an antiparallel bilayer of CdI2-type ZnCl2 in AbC AcB stacking, sites lettered from the bottom, anions in capitals | r2SCAN+rVV10 | d_int (distance between the layers' facing atomic planes) 3.094 Å | out-of-plane rigid-layer mode frequency 36.9 1/cm
bilayer of GaSe-type GaInS2 (S-Ga-In-S from the bottom) in AbbA BaaB stacking, stacking written from the bottom layer up, anion sites capitalized | optB86b-vdW (remark: not checked against measurements) | d_int (distance between the layers' facing atomic planes) 3.061 Å | out-of-plane potential difference (top minus bottom, in vacuum) -676.5 mV | interlayer shear phonon frequency with the layers treated as rigid 14.6 1/cm | out-of-plane rigid-layer mode frequency 29.4 1/cm
antiparallel ZnBr2/ZrS2 heterobilayer (CdI2-type ZnBr2 on top) in AbC AcB stacking, stacking written from the bottom layer up, anion sites capitalized, lattice mismatch fully accommodated by strain | rev-vdW-DF2 (remark: not checked against measurements; sensitive to the choice of valence shells) | d_int (distance between the layers' facing atomic planes) 3.095 Å
bilayer of GaSe-type Ga2SSe (S-Ga-Ga-Se from the bottom) on ZrS2 in AbC AccA stacking, stacking written from the bottom layer up, anion sites capitalized, lattice mismatch fully accommodated by strain | r2SCAN+rVV10 (remark: not checked against measurements) | d_int (distance between the layers' facing atomic planes) 3.089 Å | out-of-plane potential difference (top minus bottom, in vacuum) 244.3 mV | interlayer shear phonon frequency with the layers treated as rigid 17.1 1/cm | out-of-plane rigid-layer mode frequency 34.1 1/cm | bottom-to-top interlayer electron transfer Δn -1.16 ×10¹² cm⁻²
a parallel bilayer of MoSi2N4 in AbBcBbA BcCaCcB stacking, at +2% biaxial strain, sites lettered from the bottom, anions in capitals | r2SCAN+rVV10 (remark: not checked against measurements) | d_int (distance between the layers' facing atomic planes) 2.987 Å | out-of-plane potential difference (top minus bottom, in vacuum) 161.3 mV | interlayer shear phonon frequency with the layers treated as rigid 19.6 1/cm | out-of-plane rigid-layer mode frequency 34.1 1/cm | interlayer electrostatic potential difference (top minus bottom, averaged over each layer's atoms) 157.8 mV | bottom-to-top interlayer electron transfer Δn -3.31 ×10¹² cm⁻²
a bilayer of WSSe (Se-W-S from the bottom) on WSSe (S-W-Se from the bottom) in AbA BcB stacking, under a vertical pressure of 2 GPa, sites lettered from the bottom, anions in capitals | DFT (LDA) (remark: not checked against measurements) | d_int (distance between the layers' facing atomic planes) 2.932 Å | out-of-plane potential difference (top minus bottom, in vacuum) -74.9 mV | interlayer shear phonon frequency with the layers treated as rigid 22.5 1/cm | out-of-plane rigid-layer mode frequency 36.9 1/cm | ΔEVB at K (two highest valence bands) 102 meV | interlayer electrostatic potential difference (top minus bottom, averaged over each layer's atoms) -70.1 mV
a parallel bilayer of GaSe-type AlSe in AbbA BccB stacking, sites lettered from the bottom, anions in capitals | r2SCAN+rVV10 | d_int (distance between the layers' facing atomic planes) 3.376 Å | interlayer shear phonon frequency with the layers treated as rigid 14.2 1/cm | out-of-plane rigid-layer mode frequency 28.5 1/cm
parallel-stacked bilayer CdI2 (AbC AbC), stacking written from the bottom layer up, anion sites capitalized | r2SCAN+rVV10 | d_int (distance between the layers' facing atomic planes) 3.495 Å | interlayer shear phonon frequency with the layers treated as rigid 11.3 1/cm | out-of-plane rigid-layer mode frequency 21.9 1/cm
α-In2Se3-type In2S3 bilayer with AcBbA BcCaB stacking and the fourfold-coordinated cations of both layers next to the interface, 8 GPa pressure applied perpendicular to the layers, first letter is the lowest site, anion sites in capitals | DFT (LDA) (remark: not checked against measurements; a layer's own planes slip at some shifts, so it may keep its form only by symmetry) | d_int (distance between the layers' facing atomic planes) 2.254 Å | out-of-plane potential difference (top minus bottom, in vacuum) 32.2 mV | interlayer shear phonon frequency with the layers treated as rigid 35.0 1/cm | out-of-plane rigid-layer mode frequency 57.3 1/cm | interlayer electrostatic potential difference (top minus bottom, averaged over each layer's atoms) 41.2 mV
bilayer of α-In2Se3-type Al2Se3 (fourfold side down) on α-In2Se3-type Al2Se3 (fourfold side up) in AcBbA BaAcB stacking, stacking written from the bottom layer up, anion sites capitalized | rev-vdW-DF2 (remark: not checked against measurements; sensitive to the choice of valence shells) | d_int (distance between the layers' facing atomic planes) 3.315 Å
bilayer of WSiGeN4 (N-Ge-N-W-N-Si-N from the bottom) on MoSi2N4 in AbBcBbA BaAcAaB stacking, stacking written from the bottom layer up, anion sites capitalized, lattice mismatch fully accommodated by strain | rev-vdW-DF2 (remark: not checked against measurements) | d_int (distance between the layers' facing atomic planes) 2.859 Å | out-of-plane potential difference (top minus bottom, in vacuum) 616.3 mV | interlayer shear phonon frequency with the layers treated as rigid 20.9 1/cm | out-of-plane rigid-layer mode frequency 30.5 1/cm
an antiparallel bilayer of CdCl2 in AbC AcB stacking, sites lettered from the bottom, anions in capitals | r2SCAN+rVV10 | d_int (distance between the layers' facing atomic planes) 2.977 Å | interlayer shear phonon frequency with the layers treated as rigid 16.8 1/cm | out-of-plane rigid-layer mode frequency 32.0 1/cm
P-InS/ZrSe2 with GaSe-type InS above ZrSe2, AbC AbbA stacking, stacking written from the bottom layer up, anion sites capitalized, lattice mismatch fully accommodated by strain | optB86b-vdW (remark: not checked against measurements; sensitive to the choice of valence shells) | d_int (distance between the layers' facing atomic planes) 2.943 Å